DFT results

Q: What does DFT-PBE give for MgLi2SiS4 (space group #31)?
A: The computed lowest direct band-gap energy E_dir is 3.351 eV.

Q: What does PET-OMAD-S (machine-learned potential) give for YAgOSe (space group #160) (at 8 GPa)?
A: The atomic volume is 16.5 Å3/atom.

Task: estimate the DFT-r2SCAN result for bcc Ru.
Answer: density of states within about 0.2 eV of the Fermi energy 1.839 states/eV per atom and ⟨vF⟩ 3.923 10⁵ m/s

Q: What does LDA+U give for LaNaOS (space group #129) (remark: doubtful)?
A: The harmonic mean of the directional hole effective masses is 0.760 mₑ.

Q: What does MACE-MPA-0 (machine-learned potential) give for La2ZnTi3O10 (space group I-4m2)?
A: The atomic volume is 12.6 Å3/atom.

Task: estimate the DFT-PBEsol result for LaScHf2O7 (space group #5).
Answer: atomic volume 15.5 Å3/atom

Task: estimate the DFT-PBEsol result for CaCuP (space group #194) (+0.5% biaxial strain in the (0001) plane) (remark: doubtful).
Answer: average of the two in-plane principal stresses (tension taken as positive) 1.393 GPa

Q: What does rev-vdW-DF2 give for Sn3MgO4 (space group R3m)?
A: The atomic volume is 17.4 Å3/atom.

Task: estimate the DFT-PBE result for Mg7MnAs4 (space group P-42m) (at 1 GPa).
Answer: length of lattice vector a 6.207 Å, unit cell dimension c 7.036 Å, density 3.214 g/cm3 and mean nearest-neighbor separation 2.625 Å

Task: estimate the HSE06@PBE result for alpha-quartz-type BeF2 (-0.75% biaxial strain in the (0001) plane).
Answer: computed band gap 10.74 eV

Task: estimate the DFT-PBEsol result for α-LiAlO2 (space group #166) (+1.5% biaxial strain in the (0001) plane, other dimensions held).
Answer: me* 0.50 mₑ

Q: What does DFT-PBEsol give for Cd4MgZnSe2Te4 (space group #156)?
A: The enthalpy of formation is -0.53 eV/atom.

Q: What does rigid-ion Morse (force field) give for anatase-type ZrO2 (+1% uniaxial strain along [001])?
A: The ΔE vs. the undeformed cell is 0.797 meV per atom and the uniaxial stress (tension positive) is 1.792 GPa.

Task: estimate the DFT-PBE result for In2ScAlO6 (space group #187) (remark: doubtful).
Answer: harmonic mean of the directional hole effective masses 2.676 mₑ

Q: What does DFT-r2SCAN give for AlNO4 (space group #152)?
A: The computed band gap is 6.37 eV.

Task: estimate the B3LYP result for MgS (space group #225) (on the lattice of MgSe).
Answer: computed lowest direct band-gap energy E_dir 3.978 eV

Task: estimate the PBE+U result for BaCo2O3 (space group #65).
Answer: atomic volume 15.9 Å3/atom

Q: What does GFN1-xTB (tight binding) give for wurtzite SiGe (space group P63mc) (-2.25% uniaxial strain along [1-100], other dimensions held)?
A: The lowest optical-branch frequency at the BZ center (negative for an imaginary mode) is 59.60 1/cm.

Task: estimate the DFT-PBE result for Er2La3Mn2 (space group #15).
Answer: length of lattice vector a 16.53 Å, unit-cell parameter b 6.658 Å, unit cell dimension c 7.180 Å and interaxial angle β in the conventional cell 97.10 degrees

Task: estimate the mBJ result for ordered Sn0.75Ge0.25O2 (space group #47) (+0.75% shear strain between [001] and [010]).
Answer: harmonic mean of the directional hole effective masses 2.124 mₑ

Q: What does DFT-PBE give for TaTe4 (space group #124) (-3.6% biaxial strain in the (001) plane)?
A: The average of the two in-plane principal stresses (tension taken as positive) is -3.842 GPa.

Task: estimate the PET-OMat-S+D3(BJ) (machine-learned potential) result for Y2InGaO6 (space group P-6m2) (+2% uniaxial strain along [1-100], other dimensions held).
Answer: ΔE vs. the undeformed cell 3.893 meV per atom and uniaxial stress (tension positive) 4.508 GPa

Q: What does DFT-r2SCAN give for MgO (at 3 GPa)?
A: The length of lattice vector a is 4.172 Å, the density is 3.687 g/cm3, the mean nearest-neighbor separation is 2.086 Å, the shortest O–neighbor distance in the first coordination shell is 2.086 Å, the longest O–X distance (X = first-shell neighbor) is 2.086 Å and the relative volume change is -1.636 %.
As measured, MgO (Fm-3m) at ambient pressure has a = 4.213 Å (bulk) and a density of 3.58 g/cm³ (Irtran 5).

Q: What does DFT-PBEsol give for a nanosheet of InBiPF?
A: The mean nearest-neighbor separation is 2.526 Å, the thickness between the outermost atoms is 4.434 Å, the length of lattice vector a is 3.808 Å and the mean bond length between the F site and its 3 nearest neighbours is 2.366 Å.

Q: What does PBEsol0 give for Si3Ge2Sn (space group P3m1) (+2.4% biaxial strain in the (0001) plane)?
A: The computed lowest direct band-gap energy E_dir is 0.996 eV.

Task: estimate the PET-OMat-S (machine-learned potential) result for TiN.
Answer: GH 153.2 GPa, VRH Young's modulus 388.3 GPa, elastic constant C11 531.4 GPa, elastic constant C12 151.8 GPa, elastic constant C44 132.9 GPa and Poisson's ratio (Voigt–Reuss–Hill average) 0.268
As measured, TiN (Fm-3m) has a shear modulus of 192 GPa (cubic), a Young's modulus of 350 GPa, a C11 of 625 GPa (cubic), a C12 of 171 GPa (cubic), a C44 of 163 GPa (cubic) and a Poisson's ratio of 0.25.

Task: estimate the DFT-PBE result for LiAlHf2O6 (space group #25).
Answer: density 6.253 g/cm3, mean nearest-neighbor separation 1.976 Å, length of lattice vector a 3.457 Å, unit-cell parameter b 9.291 Å, unit cell dimension c 4.026 Å and mean bond length between the Hf site and its 5 nearest neighbours 2.027 Å

Q: What does r2SCAN+rVV10 give for Zr4O7Te (space group #25) (+2.4% uniaxial strain along [010])?
A: The density of states within about 0.4 eV of the Fermi energy is 0.060 states/eV per atom.

Q: What does AM05 give for VRuN (space group I-4m2)?
A: The density of states within about 0.2 eV of the Fermi energy is 0.822 states/eV per atom.

Q: What does DFT-PBE give for Pb3HfTi2O9 (space group Cmmm)?
A: The computed lowest direct band-gap energy E_dir is 2.168 eV.

Q: What does DFT-PBEsol give for FeAs (space group #225) (remark: not the ground state; doubtful)?
A: The total magnetic moment per atom is 1.04 μB per atom.

Q: What does MEAM (force field) give for Ni3Pd (space group Pmmn)?
A: The GH is 75.74 GPa, the VRH Young's modulus is 200.2 GPa, the E − E(Fm-3m) is -146.8 meV per atom, the Poisson's ratio (Voigt–Reuss–Hill average) is 0.321, the isotropic aggregate VP is 5.443 km/s and the speed of sound (shear waves, polycrystal) is 2.793 km/s.